Q: What does r2SCAN+rVV10 give for Ba/Ta co-substituted HfO2 (monoclinic, P21/c) with cation fractions of 3.12% and 6.25%, respectively (fully relaxed, single Hf29Ta2BaO64 SQS)?
A: The average AIM (Bader) charge of Ta is 3.04 e, the average AIM (Bader) charge of Hf is 2.72 e, the average AIM (Bader) charge of Ba is 1.53 e and the average AIM (Bader) charge of O is -1.35 e.